{"formula": "Pd13Zn3", "sg": "Amm2", "xc": "DFT-r2SCAN", "resistivity–mean free path product along the worst axis [×10⁻¹⁶ Ω m²]": 11.8}
{"formula": "SrNi₂In", "sg": "#166", "xc": "DFT-r2SCAN", "resistivity–mean free path product along the worst axis [×10⁻¹⁶ Ω m²]": 39.2}
{"formula": "WRh₄Ir₂", "sg": "#12", "xc": "DFT-r2SCAN", "resistivity–mean free path product along the worst axis [×10⁻¹⁶ Ω m²]": 10.3}
{"formula": "Sc5Zn2Te", "sg": "I4/mcm", "xc": "DFT-r2SCAN", "resistivity–mean free path product along the worst axis [×10⁻¹⁶ Ω m²]": 47.2, "spin polarization of the current [%]": -8}
{"formula": "La₃Ni₂Ga₇", "sg": "#166", "xc": "DFT-r2SCAN", "resistivity–mean free path product along the worst axis [×10⁻¹⁶ Ω m²]": 19.7}
{"formula": "CoMn₂Te₄", "sg": "#12", "xc": "DFT-r2SCAN", "resistivity–mean free path product along the worst axis [×10⁻¹⁶ Ω m²]": 26.0, "spin polarization of the current [%]": 90}
{"formula": "RbAgF₃", "sg": "#140", "xc": "DFT-r2SCAN", "resistivity–mean free path product along the worst axis [×10⁻¹⁶ Ω m²]": 43.5}
{"formula": "ErPt₂Si", "sg": "#62", "xc": "DFT-r2SCAN", "resistivity–mean free path product along the worst axis [×10⁻¹⁶ Ω m²]": 37.5}
{"formula": "KCuSe3", "sg": "C2/c", "xc": "r2SCAN+rVV10", "resistivity–mean free path product along the worst axis [×10⁻¹⁶ Ω m²]": 125}
{"formula": "Sr₂Zn₃InSn₄", "sg": "#115", "xc": "DFT-r2SCAN", "resistivity–mean free path product along the worst axis [×10⁻¹⁶ Ω m²]": 268}
{"formula": "LaPt₂Ag₂", "sg": "#139", "xc": "DFT-r2SCAN", "resistivity–mean free path product along the worst axis [×10⁻¹⁶ Ω m²]": 22.7}
{"formula": "AgIn", "sg": "#187", "xc": "DFT-r2SCAN", "resistivity–mean free path product along the worst axis [×10⁻¹⁶ Ω m²]": 11.9}